When the (11-20) surface plane of magnesium tin arsenide Mg2Sn2As3 [R3m, no. 160] (8.1 Å film) is calculated with PBEsol, the EA is 3.72 eV.
We ran PBEsol on the (11-20) TlBiSeTe surface [R3m, no. 160] (4.4 Å film) and found that its surface energy γ is 0.28 J/m².
When the (010) surface of Ni2GeSi [Pmc21] (5.7 Å film) is calculated with LDA (remark: doubtful: it includes the strain energy of another functional's geometry), the surface energy γ is 2.30 J/m².
We ran PBEsol on the (11-20) ZrSiC2 surface [R3m, no. 160] (9.9 Å film) and found that its ionization energy is 3.66 eV.
We ran RPBE on the (100) Al3PAs2 surface [I-4m2, no. 119] (7.9 Å film) and found that its ionization energy is 5.22 eV.
We ran PBEsol on a sheet of Mo3Se2S4 (remark: doubtful: it includes the strain energy of another functional's geometry) and found that its ΔHf is -0.88 eV per atom.
We ran SevenNet-0 (machine-learned potential) on the (10-10) surface plane of hafnium zirconium carbide Hf2ZrC3 [P-3m1, no. 164] (8.5 Å film) and found that its surface energy γ is 3.63 J/m².
When a (110) film of Li-Ag-Cd compound Li2AgCd (about 9 Å thick, with Hg for the outermost Ag) is calculated with PBEsol, the electron work function is 3.90 eV.
When Se substituting for As (SeAs) in chalcopyrite ZnGeAs2 (1 in 16) is calculated with PBEsol (remark: doubtful: it includes the strain energy of another functional's geometry), the substitutional energy is 0.10 eV.
When Al substituting for Si (AlSi) (site 8 of 9) in GeSi3 [P3m1, no. 156] (1 in 36) is calculated with r²SCAN (remark: doubtful), the total magnetic moment per cell is 0.235 μB and the max. atomic spin moment ms is 0.014 μB.
When K2BaSnO4 [P-1] is calculated with HSE06@PBE, the calculated E_gap is 3.29 eV.
When the (10-10) surface of RhCo2 [P-3m1] (11.3 Å film) is calculated with PBE, the average nearest-neighbor distance is 2.450 Å, the slab thickness between the outermost nuclei is 9.939 Å and the shortest interatomic distance d_min is 2.349 Å.
When Bi substituting for Te (BiTe) in platinum telluride PtTe [R-3m, no. 166] (1 in 14) is calculated with r2SCAN+D3(BJ), the cell parameter a is 3.964 Å, the lattice constant c is 20.16 Å, the ⟨d⟩ from the doped site to its 3 NNs is 2.700 Å and the relative change in mean atomic volume is 0.387 %.
We ran PW91 on the (10-10) surface plane of hafnium silicide HfSi [P63/mmc, no. 194] (15.9 Å film) and found that its electron work function is 4.33 eV.
When the tin lead oxide SnPbO2 [P4/nmm, no. 129] is calculated with r²SCAN, the calculated min. direct gap is 1.936 eV.
When the (100) surface plane of hafnium nickel silicide HfNi2Si2 [I4/mmm, no. 139] (3.8 Å film) is calculated with PBE, the surface energy γ is 2.02 J/m².
When Sn substituting for In in InAlS3 [R3c] (1 in 6) is calculated with PBEsol (remark: doubtful: it includes the strain energy of another functional's geometry), the substitutional energy is 0.92 eV.
When a neutral As self-interstitial (As_i) in Ga2PAs [P3m1, no. 156] (36-atom cell) is calculated with PBE (remark: doubtful), the total magnetic moment per cell is 0.500 μB and the max. atomic spin moment ms is 0.141 μB.
When the (010) surface plane of cadmium mercury zinc telluride Cd2Hg3ZnTe6 [Cm, no. 8] (6.7 Å film) is calculated with LDA, the EA is 4.04 eV.
When the (11-20) VBGe2 surface [P3m1, no. 156] (7.2 Å film) is calculated with optB86b-vdW (remark: doubtful: it includes the strain energy of another functional's geometry), the surface energy γ is 0.36 J/m².
When Sb substituting for Se in Sn2S3Se [Ima2] (1 in 4) is calculated with PET-OMat-S (machine-learned potential), the substitutional energy is 1.50 eV.
When the lanthanum scandium tantalum oxide LaScTa2O8 [Cm, no. 8] is calculated with PBEsol, the avg. distance from Ta to its 6 NNs is 1.988 Å.
When the (010) surface plane of tantalum tungsten oxide TaWO4 [Cmmm, no. 65] (14.2 Å film) is calculated with LDA, the electron work function is 5.30 eV.
We ran SCAN on GeSb2Se4 [R-3m] and found that its average DOS within approximately ±0.4 eV of the Fermi level is 0.407 states/eV per atom.
When the (001) surface of AlN [Fm-3m] (8.1 Å film) is calculated with rSCAN (remark: doubtful: it includes the strain energy of another functional's geometry), the surface energy γ is 1.51 J/m².
We ran PBEsol on Sc6YGaN8 [P-1] (remark: doubtful: it relaxed to a cell whose proportions differ from the given one's by over 8%) and found that its ΔHf is -1.76 eV per atom.
When a sheet of tin zinc oxide Sn3ZnO4 [Pmm2, no. 25] (2 layers) is calculated with PBE+D3(BJ), the cleaving energy is 0.45 J/m².
When the (110) double perovskite Ba2CaMoO6 surface (11.8 Å film) is calculated with r²SCAN, the calculated E_gap is 2.39 eV.
Experimentally, MgF2 (P42/mnm) has a formation enthalpy of -1124 kJ/mol (298 K, fluorine bomb calorimetry). We ran LDA on rutile MgF2 [P42/mnm] (remark: doubtful: it includes the strain energy of another functional's geometry) and found that its ΔHf is -3.83 eV per atom.
When a sheet of HgSO4 is calculated with HSE06@PBE, the EA is 4.68 eV.
We ran SevenNet-0+D3(BJ) (machine-learned potential) on a sheet of InGaSSe [R3m, no. 160] (2 layers) and found that its cleaving energy is 0.30 J/m².
When Mo substituting for Zr (MoZr) in zirconium titanium nitride ZrTi2N3 [I4/mmm, no. 139] (1 in 5) is calculated with PBEsol, the cell parameter a is 3.063 Å, the lattice constant c is 12.93 Å, the ⟨d⟩ from the doped site to its 6 NNs is 2.168 Å and the relative change in mean atomic volume is -1.689 %.